Computed values

formula, space group, system, method, magnetic moment of Fe in the lowest-energy state [Bohr magnetons]
Os, P63/mmc, "Fe migration by the vacancy mechanism, on Os's site, paired with a vacancy of Os", optB86b-vdW on r2SCAN geometries, 1.69